Formula  System  Theory  Remark  Removal energy (at the easiest site found, with any ligands taken from the surface) [eV]
initially clean Si(100)-p(2×2) with buckled dimers after adsorption of 6.8 F atoms per nm²  removal of one surface atom as SiF4(g), 1.18 nm^2 surface supercell  RPBE//r2SCAN+rVV10  not checked against measurements; an upper bound  3.32